rhombohedral ZnCo4Si3 (space group R3), neutral antisite zinc on the cobalt sublattice (next to 6 Co, 5 Si and 2 Zn), 32-atom supercell, referenced to the pure elements
functional: r²SCAN
remark: doubtful
E_form: 1.24 eV

tetragonal PtWNb6 (space group I4/mmm), neutral antisite platinum on the tungsten sublattice, 32-atom supercell, referenced to the pure elements
functional: HSE
remark: doubtful: it includes the strain energy of another functional's geometry
E_form: -1.34 eV

rhombohedral TaTi3C2N2 (space group R-3m), neutral tantalum vacancy, 32-atom supercell, referenced to the pure elements
functional: GGA-PBEsol
E_form: 6.03 eV

orthorhombic SnZnCu2Se2Te2 (space group Fmm2), neutral selenium vacancy, 32-atom supercell, referenced to the pure elements
functional: GGA-PBEsol
E_form: 1.89 eV

tetragonal Ga5ZnO8 (space group I-4m2), neutral oxygen vacancy (next to 4 Ga), 28-atom supercell, referenced to the pure elements
functional: HSE
remark: doubtful: it includes the strain energy of another functional's geometry
E_form: 3.63 eV

tetragonal BiSnAg2Au2 (space group I4mm), neutral bismuth vacancy, 30-atom supercell, referenced to the pure elements
functional: HSE
remark: doubtful: it includes the strain energy of another functional's geometry
E_form: 0.99 eV

TiNbCSn (space group P-3m1), neutral C vacancy (next to 6 Nb), 32-atom cell, from the pure elements
functional: GAM
remark: doubtful: it includes the strain energy of another functional's geometry
E_form: 0.74 eV

monoclinic Sc3AsTe2 (space group C2/c), neutral scandium vacancy (site 1 of 2), 36-atom supercell, referenced to the pure elements
functional: HSE
remark: doubtful: it includes the strain energy of another functional's geometry
E_form: 0.93 eV

rhombohedral Y8Ge3SbTe4 (space group R-3m), neutral interstitial nitrogen, 32-atom supercell, referenced to the pure elements
functional: r²SCAN
E_form: -0.43 eV

orthorhombic PtIr5W2 (space group Amm2), neutral tungsten vacancy (site 2 of 2), 32-atom supercell, referenced to the pure elements
functional: r²SCAN
E_form: 1.86 eV

cubic V3P (space group Pm-3n), neutral vanadium vacancy, 32-atom host supercell, V-rich regime
functional: r²SCAN
E_form: 2.41 eV

monoclinic La6AsP2Se3 (space group C2/m), neutral interstitial helium, 36-atom supercell, referenced to the pure elements
functional: GGA-PBEsol
E_form: 1.25 eV

orthorhombic Y3Mg5 (space group Cmmm), neutral magnesium vacancy (site 2 of 3), 32-atom host supercell, Y-rich regime
functional: HSE
remark: doubtful: it includes the strain energy of another functional's geometry
E_form: 1.32 eV

CoAsO4 (space group Pnc2), neutral Co-on-As antisite, 48-atom cell, from the pure elements
functional: r²SCAN
E_form: 0.97 eV

orthorhombic SnGe7Se7Te (space group Pmm2), neutral native selenium interstitial, 32-atom supercell, referenced to the pure elements
functional: SOGGA
remark: doubtful: it includes the strain energy of another functional's geometry
E_form: 1.24 eV

hexagonal Sn3Pd2IrLa3 (space group P-62m), neutral native tin interstitial, 27-atom supercell, referenced to the pure elements
functional: AM05
remark: doubtful: it includes the strain energy of another functional's geometry
E_form: 1.80 eV

K2AsHF6 (space group P1), neutral F vacancy (site 5 of 6), 30-atom cell, from the pure elements
functional: HSE
E_form: 4.37 eV

monoclinic InPdPt (space group C2/m), neutral platinum vacancy (next to 6 In, 4 Pd and 2 Pt), 36-atom supercell, referenced to the pure elements
functional: mBEEF
remark: doubtful: it includes the strain energy of another functional's geometry
E_form: 1.12 eV

hP16-WB3 (space group P63/mmc), neutral W vacancy (site 1 of 2), 48-atom cell, B-rich
functional: r²SCAN
E_form: 4.60 eV

tetragonal MnRbP (space group P4/nmm), neutral interstitial hydrogen, 24-atom supercell, referenced to the pure elements
functional: GGA-PBEsol
remark: doubtful: the run may have ended in a false, metastable or unconverged electronic or spin state
E_form: 0.03 eV

orthorhombic Pd2PtSc5 (space group Fmmm), neutral antisite palladium on the platinum sublattice, 32-atom supercell, referenced to the pure elements
functional: TM
remark: doubtful: it includes the strain energy of another functional's geometry
E_form: 0.88 eV

triclinic Sn2SiGe3 (space group P1), neutral germanium vacancy (site 2 of 6), 24-atom supercell, referenced to the pure elements
functional: PBEsol+SOC
remark: doubtful: it includes the strain energy of another functional's geometry
E_form: 1.89 eV

tetragonal GaCo2CrC (space group P4/mmm), neutral antisite gallium on the cobalt sublattice, 30-atom supercell, referenced to the pure elements
functional: GGA-PBEsol
E_form: 1.60 eV

hexagonal ZrHfSbAs (space group P-6m2), neutral antisite antimony on the zirconium sublattice, 32-atom supercell, referenced to the pure elements
functional: PET-MAD-S 1.6 (machine-learned potential)
E_form: 3.85 eV